Computed values

Compound, Theory, Remark, ΔE for moving the solute from its most stable bulk Al site to the segregation site (negative = downhill) [eV]
Ni diffusion along the Σ5 (310)[001] symmetric tilt grain boundary in fcc Al, DFT-r2SCAN, this method missed its lab check, -0.92